At the r2SCAN+rVV10 level, AlAgGe<sub>2</sub>S<sub>4</sub> in P2<sub>1</sub>/c shows a formation energy of -0.53 eV per atom.

According to HSE, AgCuZnSiS4 in I-4 has a formation energy of -0.66 eV per atom.

According to HSE, NASICON-type TlTi<sub>2</sub>P<sub>3</sub>O<sub>12</sub> has a formation energy of -2.57 eV per atom.

According to r2SCAN+U, V<sub>7</sub>Nb<sub>7</sub>MgAsO<sub>32</sub> in P1 has a formation energy of -2.70 eV per atom.

At the r²SCAN level, InYO<sub>3</sub> in P6<sub>3</sub>cm shows a formation energy of -2.86 eV per atom.

According to r2SCAN+rVV10, OsMg<sub>19</sub>S<sub>20</sub> in R-3m has a formation energy of -1.58 eV per atom.

According to r²SCAN, W<sub>2</sub>Zr<sub>7</sub>Ge<sub>2</sub>C<sub>8</sub> in P6<sub>3</sub>/mmc has a formation energy of -0.69 eV per atom.

At the r²SCAN level, PaLaO<sub>4</sub> in R-3m shows a formation energy of -4.00 eV per atom.

At the LDA level, Ti<sub>3</sub>Sc<sub>2</sub>Si<sub>4</sub> in Pnma shows a formation energy of -0.91 eV per atom.

At the r2SCAN+U level, Mg3Mo7O24 in Pc shows a formation energy of -2.13 eV per atom.

According to r2SCAN+rVV10, TlSbF6 in R-3 has a formation energy of -2.50 eV per atom.

At the r²SCAN level, Nd<sub>6</sub>CaN<sub>7</sub> in R-3 shows a formation energy of -1.45 eV per atom.

According to GGA-PBEsol, WTi<sub>3</sub>SiB<sub>7</sub> in Cmcm has a formation energy of -0.91 eV per atom.

At the vdW-DF3-opt2 level, W7Te2S12 in Cm shows a formation energy of -0.76 eV per atom.

According to r²SCAN, NaTi9Ta3C8O6 in P31m has a formation energy of -1.70 eV per atom.

According to r²SCAN, N<sub>3</sub>H<sub>12</sub>NaSn<sub>4</sub>F<sub>12</sub> in P1 has a formation energy of -1.61 eV per atom.

At the GGA-PBEsol level, Al<sub>2</sub>PdOs<sub>3</sub>ZrHfBa in Pmmn shows a formation energy of -0.51 eV per atom.

At the r2SCAN+rVV10 level, Mg<sub>2</sub>Ba<sub>2</sub>As<sub>2</sub>S in R-3m shows a formation energy of -1.52 eV per atom.

At the HSE level, InGaSb2 in I-42d shows a formation energy of -0.23 eV per atom.

At the r²SCAN level, NbAg in P4/nmm shows a formation energy of 0.26 eV per atom.

According to r2SCAN+rVV10, CoBiS in P2<sub>1</sub>3 has a formation energy of -0.22 eV per atom.

According to r²SCAN, Bi<sub>2</sub>Al<sub>4</sub>Ti<sub>7</sub> in P2<sub>1</sub>/m has a formation energy of -0.34 eV per atom.

At the r²SCAN level, Al<sub>2</sub>TiNaB<sub>4</sub> in P6<sub>3</sub>/mmc shows a formation energy of -0.30 eV per atom.

According to HSE, SnGaCuSeS<sub>3</sub> in C2/m has a formation energy of -0.51 eV per atom.

At the r²SCAN level, NaAlS2 in I-42d shows a formation energy of -1.42 eV per atom.

At the r²SCAN level, NdYBI2Br6 in C2 shows a formation energy of -1.56 eV per atom.

At the r2SCANh level, Sn<sub>4</sub>TiO<sub>10</sub> in P-1 shows a formation energy of -2.14 eV per atom.

According to r²SCAN, FeWN2 in P63/mmc has a formation energy of -0.33 eV per atom.

According to r2SCAN+U, ZrCu<sub>16</sub>La<sub>7</sub>O<sub>32</sub> in P1 has a formation energy of -1.89 eV per atom.

At the r²SCAN level, Al<sub>2</sub>RhLa in Cmcm shows a formation energy of -0.84 eV per atom.

At the r2SCAN+rVV10 level, In<sub>6</sub>AuCs<sub>2</sub> in I4/mmm shows a formation energy of -0.24 eV per atom.

According to r²SCAN, LiTi2CO2 in P63/mmc has a formation energy of -2.25 eV per atom.